Formula  Symmetry  Functional  Shear modulus G [GPa]  Young's modulus [GPa]
Ag7Pd  Fm-3m  r²SCAN  35  95